| crystal | system | method | remark | result |
|---|---|---|---|---|
| amorphous In-Ga oxide (In:Ga = 1:2) | Ga atom (bonded to 4 O at 1.83 to 1.89 Å) (the higher in coupling of 2 such), defect-free, quenched sample 1 | r2SCAN with semicore states | such values missed their lab check; a learned potential made the glass | ⁷¹Ga quadrupolar coupling constant C_Q 22.8 MHz |
| gas-phase dissociation TiCl3(OEt)⁺ → TiCl2(OEt)⁺ + Cl | - | ωB97M-V//ωB97X-D3(BJ) | not checked against measurements; the ion is at best metastable | ΔE of dissociation at 0 K 1.67 eV |
| perovskite SrTiO3 with 1 La for Sr and 1 Al for Ti in 4 formula units | lowest arrangement found, (001) film at -1% biaxial strain, space group P2, pseudocubic axes a ≤ b | LDA | the same calculation in PBEsol on the r2SCAN+rVV10 structure missed its lab check; for one orientation of the dopants | optical dielectric constant ε_opt (E ∥ a) 5.65; high-frequency relative permittivity ε_∞ in the b direction 5.78; optical dielectric constant along the c axis 5.70 |
| AlN(10-10) (clean surface) | C atom (in CH3O; bonded to 3 H and O) of reacted MeOH (split into CH3O (on Al) and H (on N)), surface concentration Γ = 1.08 nm⁻² | r2SCAN+rVV10 | other products may be lower | distance from C to its nearest bonded H neighbour 1.09 angstrom; C-H bond length (max) 1.10 angstrom; C-O bond distance 1.40 angstrom; height relative to the topmost heavy atom of the surface before adsorption 2.7 angstrom |
| gaseous Se(iPr)Cl | name: chloro(isopropyl)selenium | ωB97M-V//ωB97X-D3(BJ) | not checked against measurements | first vertical ionization energy 8.61 eV; adiabatic IE 8.50 eV; EA_vert 0.01 eV; adiabatic electron affinity 1.46 eV; E(neutral) − E(anion) at the anion's equilibrium geometry 2.98 eV |
| amorphous In-Ga-Zn-O (In:Ga:Zn = 1:3:2) | O atom (of a hydroxyl; neighbours Ga at 1.90 Å (which has 4 O), Zn at 2.00 Å (4 O); H at 0.975 Å; 0.97 Å from the defect) at an O vacancy holding two H (charge +2; as one H on metal and a hydroxyl; the missing O was bonded to 2 Ga and 1 Zn; nearest metals Ga at 1.9 Å, Ga at 2.0 Å, Zn at 2.9 Å, Ga at 3.3 Å and Ga at 3.3 Å) | LAK on r2SCAN geometries | such values missed their lab check; a learned potential made the glass; the sign means little, as η is near 1 | electric quadrupole coupling constant C_Q of the O-17 nucleus 6.52 MHz; EFG tensor asymmetry 0.91 |
| Al0.75Sc0.25N:Be (layered hexagonal, planarity enforced, Be = 12.5% of cations, compensating V_N = 4.17% of N sites) | zero pressure, one Al30Sc12Be6N46 SQS | r2SCAN+rVV10 | - | CN_eff(N) 4.4; d_mean(N), bond length 1.960 angstrom |
| [In(H2O)6]³⁺ + NO3⁻ ⇌ [In(NO3)(H2O)5]²⁺ + H2O in water | ligand, in any protonation state: nitrate | ωB97M-V/SMD//B3LYP-D4 with 12 explicit outer waters | this method missed its lab check; the method's mean absolute error on like measurements is 1.8 log units | binding constant expressed as log10 K at 25 °C -1.1; standard reaction free energy ΔG° at 25 °C 6.4 kJ mol⁻¹ |
| the aqueous cleavage of the Si-Cl bond of SiCl2(OH)-Cl by OH⁻ | 3 further explicit waters, etchant at 1 mol/L, associative path | ωB97M-V/SMD//B3LYP-D4 | this method missed its lab check; the change with temperature is unreliable | effective activation Gibbs energy at 80 °C (maximum rise above the lowest preceding minimum, reactants included) 70.2 kJ mol⁻¹; lg(k/s⁻¹) per bond from Eyring theory at 80 °C and c(etchant) = 1 mol/L 2.5 |
| one added water molecule (whole or as two hydroxyls) in amorphous In-Ga-Zn oxide (In:Ga:Zn = 3:1:1) | at a site beside a void where it rests at charge 0 as two hydroxyls, with O bonded to In at 2.15 Å, In at 2.18 Å, Zn at 2.24 Å, and O bonded to In at 2.12 Å, In at 2.29 Å, Fermi level at the conduction band minimum, against water vapour | HISS | a learned potential made the glass; not checked against measurements, and a related check on crystals missed; without dispersion; one site in one model | formation energy in charge state 0 -1.37 eV |
| solid C4H11ClSi (SMILES C[Si](C)(C)CCl) | molecular crystal, space group Pna21, 4 formula units per primitive cell | r2SCAN-D4//rev-vdW-DF2 | the same calculation in rev-vdW-DF2 missed its lab check on differences between like compounds | ΔE_sub (static, no vibrations) 53.7 kJ mol⁻¹; ΔH_subl at T = 298 K 48.8 kJ mol⁻¹; D4 London dispersion contribution to the sublimation energy (no vibrations) 31.8 kJ mol⁻¹ |
| amorphous HfO2 with 6.7 OH per nm² | reaction triazole → C2H2N3* + H* (by N-H scission; triazole = 1,2,4-triazole), 1.19 nm² cell, gas at 10 Pa | transition-state theory on optB88-vdW//r2SCAN+rVV10 | r2SCAN+rVV10 missed its lab check on sticking probabilities; one patch of a glass that a learned potential made; the product can fall back, so it assumes a further step that takes 1 s; with estimated vibrations | log10(r_net / s⁻¹) per site at 150 °C, competing reactions neglected -3.8; log10(r_net / s⁻¹) per site at 250 °C, competing reactions neglected -3.3; log10(r_net / s⁻¹) per site at 350 °C, competing reactions neglected -4.5; log10(r_net / s⁻¹) per site at 450 °C, competing reactions neglected -5.7 |